| formula | symmetry | theory | result |
|---|---|---|---|
| K3LaBi2S6 | #12 | r2SCAN + spin-orbit coupling | spin splitting of the valence band 0.00 meV; coefficient α of the SOC-induced valence-band spin splitting 0.00 eV Å; spin splitting ΔCB 0.00 meV; coefficient α of the linear-in-k spin splitting in the conduction band 0.00 eV Å |
| C2H2BNF4 | #4 | r2SCAN + spin-orbit coupling | spin splitting of the valence band 0.00 meV; spin splitting ΔCB 1 meV |
| BiMg2SbO6 | R3 | r2SCAN + spin-orbit coupling | spin splitting of the valence band 4 meV; spin splitting ΔCB 17 meV; coefficient α of the linear-in-k spin splitting in the conduction band 0.30 eV Å |
| C4H4N6O4 | P21/c | r2SCAN + spin-orbit coupling | spin splitting of the valence band 0.00 meV; coefficient α of the SOC-induced valence-band spin splitting 0.00 eV Å; spin splitting ΔCB 0.00 meV; coefficient α of the linear-in-k spin splitting in the conduction band 0.00 eV Å |
| Na3ThF7 | Cm | r2SCAN + spin-orbit coupling | spin splitting of the valence band 110 meV; coefficient α of the SOC-induced valence-band spin splitting 0.45 eV Å; spin splitting ΔCB 0.00 meV |
| C4H5N3S | P-1 | r2SCAN + spin-orbit coupling | spin splitting of the valence band 0.00 meV; coefficient α of the SOC-induced valence-band spin splitting 0.00 eV Å; spin splitting ΔCB 0.00 meV; coefficient α of the linear-in-k spin splitting in the conduction band 0.00 eV Å |
| LiBaZr2F11 | #87 | r2SCAN + spin-orbit coupling | spin splitting of the valence band 0.00 meV; coefficient α of the SOC-induced valence-band spin splitting 0.00 eV Å; spin splitting ΔCB 0.00 meV; coefficient α of the linear-in-k spin splitting in the conduction band 0.00 eV Å |
| La2TeO6 | P212121 | r2SCAN + spin-orbit coupling | spin splitting of the valence band 11 meV; spin splitting ΔCB 0.00 meV |
| ZnSnF4 | #15 | r2SCAN + spin-orbit coupling | spin splitting of the valence band 0.00 meV; coefficient α of the SOC-induced valence-band spin splitting 0.00 eV Å; spin splitting ΔCB 0.00 meV; coefficient α of the linear-in-k spin splitting in the conduction band 0.00 eV Å |
| Ag3(AsF6)F2 | C222 | r2SCAN + spin-orbit coupling | spin splitting of the valence band 12 meV; coefficient α of the SOC-induced valence-band spin splitting 0.12 eV Å; spin splitting ΔCB 0.00 meV |
| RbBeI3 | #12 | r2SCAN + spin-orbit coupling | spin splitting of the valence band 0.00 meV; coefficient α of the SOC-induced valence-band spin splitting 0.00 eV Å; spin splitting ΔCB 0.00 meV; coefficient α of the linear-in-k spin splitting in the conduction band 0.00 eV Å |
| C32H34N4O10 | P-1 | r2SCAN + spin-orbit coupling | spin splitting of the valence band 0.00 meV; coefficient α of the SOC-induced valence-band spin splitting 0.00 eV Å; spin splitting ΔCB 0.00 meV; coefficient α of the linear-in-k spin splitting in the conduction band 0.00 eV Å |